HI on a ScSi(010) surface terminated by both Sc and Si atoms (indexed with c < a < b); rev-vdW-DF2; closest I(ads)–Sc(surf) contact: 3.15 angstrom; I-H bond length of the adsorbed species: 1.73 angstrom